Formula	Theory	Remark	Computed Eg (Tauc) [eV]	Refractive index n at λ = 633 nm
amorphous Hf64Al36 oxynitride with 48% N	r2SCAN with HSE06's shift	a learned potential made the glass	3.630	2.295